Calculated properties

MnPbLi2Cl6 (R-3, #148) | r2SCAN+rVV10 | E_form -1.76 eV/atom
ScPdIn5 (P4/mmm) | r2SCAN+SOC | density of electronic states g(E) within roughly 0.4 eV on either side of the Fermi level 0.375 states/eV per atom
Ga2Sr3P4 (C2/c, #15) | PBEsol | E_form -0.89 eV/atom
MoNb2Ta2Se10 (Cm, #8), Bi incorporated on the Se sublattice (site 8 of 10), 1 in 30 | SOGGA (remark: doubtful: it includes the strain energy of another functional's geometry) | substitution energy 1.46 eV
delafossite copper indium oxide (R-3m, #166), Mn incorporated on the Cu sublattice, 1 in 7 | PBEsol (remark: doubtful: the moment doesn't fit the electron count, so bands are partly filled on this k-mesh) | net spin magnetisation per cell 4.775 μB | largest atomic spin magnetic moment 4.094 μB
AlZn3La (I4mm, #107), (100) facet, 4.3 Å film | r²SCAN | mean nearest-neighbour (NN) spacing 2.670 Å | vertical distance between the film's topmost and bottommost nuclei 2.376 Å | minimum distance between any two atoms 2.546 Å
ordered Ba0.5Ca0.5B2F8 (C2/m, #12) | SOGGA (remark: doubtful) | m_h* (harmonic average over directions) 4.540 mₑ
AuRh2Ti3 (P4/mmm, #123), Nb incorporated on the Ti sublattice (next to 8 Rh and 4 Ti), 1 in 12 | MACE-MPA-0 (machine-learned potential) | substitution energy 0.99 eV